{"formula": "MoRuCoPtSi8", "sg": "P2/m", "xc": "WC", "remark": "doubtful: it includes the strain energy of another functional's geometry", "ΔE_mix vs. P2/m Ru2CoPtSi8 and P2/m Mo2CoPtSi8 [meV atom⁻¹]": 24.14}